Calculated properties

formula & case & method & remark & result \\
\hline
amorphous In-Zn oxide (In:Zn = 2:1) & In atom (bonded to 4 O; to 5 O without the defect; 2.31 Å from the defect) at an O vacancy (charge +2; the missing O was bonded to 3 In and 1 Zn; nearest metals In at 2.3 Å, In at 2.3 Å, In at 2.6 Å, Zn at 2.7 Å and In at 3.3 Å) & HSE06 on r2SCAN geometries & such values missed their lab check, which had only other elements; a learned potential made the glass; includes a lasting rearrangement of the glass & C_Q(¹¹⁵In) 231 MHz \\
a-In-Ga-O (cation ratio In:Ga = 2:1) & In atom (bonded to 5 O; 3.70 Å from the defect) at an O vacancy (charge +2; the missing O was bonded to 2 In and 2 Ga; nearest metals Ga at 2.3 Å, Ga at 2.3 Å, In at 2.4 Å, In at 2.4 Å and In at 3.6 Å) & DFT-r2SCAN & such values missed their lab check, which had only other elements; a learned potential made the glass; the sign means little, as η is near 1 & C_Q(¹¹⁵In) -270 MHz; quadrupole asymmetry parameter η 0.92 \\
amorphous In-Ga-Zn oxide (In:Ga:Zn = 4:1:1) & In atom (bonded to 4 O; to 6 O without the defect; 2.55 Å from the defect) at an O vacancy with one H 4.1 Å away (charge -1; as H on metal; the missing O was bonded to 3 In and 1 Ga; the metals nearest to the vacant site are In at 1.6 Å, In at 1.7 Å, In at 2.5 Å, In at 3.3 Å and In at 3.4 Å) & HSE06 on r2SCAN geometries & such values missed their lab check, which had only other elements; a learned potential made the glass; it may ionize in a larger cell; metals trap two of the electrons, and in HSE06 such forms are almost never as stable as charge +1 & C_Q(¹¹⁵In) 232 MHz \\
a-In–Ga–Zn–O with cation ratio In:Ga:Zn = 3:2:1 & In atom (bonded to 5 O; 3.85 Å from the defect) at interstitial H (charge -1; as H on metal; nearest metals Zn at 1.8 Å, In at 1.8 Å, In at 2.7 Å, Zn at 3.3 Å and Zn at 3.3 Å) & HSE06 on r2SCAN geometries & such values missed their lab check, which had only other elements; a learned potential made the glass; usually not the lowest form at this charge & C_Q(¹¹⁵In) 250 MHz \\
a-In–Ga–Zn–O with cation ratio In:Ga:Zn = 3:1:1 & In atom (bonded to 6 O at 2.06 to 2.46 Å), pristine structure from quench run 6 & DFT-r2SCAN & such values missed their lab check, which had only other elements; a learned potential made the glass & C_Q(¹¹⁵In) -252 MHz; quadrupole asymmetry parameter η 0.85 \\
a-In–Ga–Zn–O with cation ratio In:Ga:Zn = 2:3:1 & In atom (neighbours O at 2.07, 2.11, 2.27 and 2.38 Å; H at 1.78 Å; nearest metal Ga at 3.28 Å; 1.65 Å from the defect) at an O vacancy holding one H (charge -1; as H on metal; the missing O was bonded to 2 In and 1 Ga; nearest metals In at 1.6 Å, Ga at 2.4 Å, In at 2.4 Å, Ga at 2.8 Å and Zn at 3.1 Å) & DFT-r2SCAN & such values missed their lab check, which had only other elements; a learned potential made the glass; metals trap two of the electrons, and in HSE06 such forms are almost never as stable as charge +1 & C_Q(¹¹⁵In) -446 MHz; quadrupole asymmetry parameter η 0.25 \\
amorphous In-Ga oxide (In:Ga = 1:1) & In atom (bonded to 6 O; 3.06 Å from the defect) at interstitial H (charge -1; as H on metal; nearest metals In at 1.8 Å, In at 2.1 Å, In at 3.1 Å, Ga at 3.3 Å and Ga at 3.3 Å) & LAK on r2SCAN geometries & such values missed their lab check, which had only other elements; a learned potential made the glass; usually not the lowest form at this charge; includes a lasting rearrangement of the glass & C_Q(¹¹⁵In) -197 MHz \\
a-In-Ga-O (cation ratio In:Ga = 3:1) & In atom (bonded to 6 O at 2.09 to 2.36 Å), pristine structure from quench run 6 & DFT-r2SCAN & such values missed their lab check, which had only other elements; a learned potential made the glass & C_Q(¹¹⁵In) 170 MHz; quadrupole asymmetry parameter η 0.58 \\
a-In-Zn-O (cation ratio In:Zn = 5:1) & In atom (bonded to 5 O; 3.76 Å from the defect) at interstitial H (charge -1; as a hydroxyl; nearest metals Zn at 2.5 Å, In at 2.6 Å, In at 2.6 Å, In at 2.7 Å and In at 3.1 Å) & HSE06 on r2SCAN geometries & such values missed their lab check, which had only other elements; a learned potential made the glass; it may ionize in a larger cell; metals trap two of the electrons, and in HSE06 such forms are almost never as stable as charge +1; includes a lasting rearrangement of the glass & C_Q(¹¹⁵In) 230 MHz \\
a-In–Ga–Zn–O with cation ratio In:Ga:Zn = 10:1:1 & In atom (bonded to 5 O at 2.07 to 2.27 Å), pristine structure from quench run 6 & HSE06 on r2SCAN geometries & such values missed their lab check, which had only other elements; a learned potential made the glass; the sign means little, as η is near 1 & C_Q(¹¹⁵In) -93 MHz \\